| Formula | Symmetry | Case | Method | Remark | Result |
|---|---|---|---|---|---|
| a-In–Ga–Zn–O with cation ratio In:Ga:Zn = 3:1:2 | - | In atom (bonded to 6 O; 3.63 Å from the defect) at interstitial H (charge -1; as H on metal; nearest metals Ga at 1.7 Å, In at 1.9 Å, Zn at 2.2 Å, Ga at 3.0 Å and In at 3.4 Å) | HSE06 on r2SCAN geometries | such values missed their lab check, which had only other elements; a learned potential made the glass; the structure isn't a minimum in HSE06; usually not the lowest form at this charge | ¹¹⁵In NMR quadrupolar coupling parameter C_Q 170 MHz |
| reaction Ta(N(CH3)2)* → Ta* + N(CH3)2* on N-terminated ε-TaN(10-11) | - | - | harmonic transition-state theory on optB88-vdW//rev-vdW-DF2 | the same calculation in rev-vdW-DF2 missed its lab check on barriers | log10 k_f(200 °C) in s⁻¹ 1.4; log10 k_f(300 °C) in s⁻¹ 3.2; log10 k_f(400 °C) in s⁻¹ 4.4; log10 of the reverse rate coefficient in s⁻¹ per surface site at 300 °C, for unit coverages of the reacting species 7.1 |
| Co | P63/mmc | unsupported 0.99-nm-thick nanosheet with (0001) faces, made, 5-layer slab at 300 K, current in the [11-20] direction | DFT-PBEsol | not checked against measurements; a lower magnetic state may have been missed | ballistic Landauer conductance per width 16.4 G₀/nm; ballistic conductance normalised to cross-sectional area 1.28 ×10¹⁵ S/m²; Sharvin conductance per unit area relative to the bulk value 1.15; CRTA conductivity divided by the bulk value at identical τ 1.19; ratio of majority-spin to total ballistic conductance 41 % |
| Cl-loss channel forming Mo(CO)2⁻ in DEA to gaseous MoCl(CO)2 | - | - | CCSD(T)//ωB97X-D3(BJ) | not checked against measurements; a ground state's spin is unsure | reaction threshold energy from thermochemistry at 0 K 2.84 eV |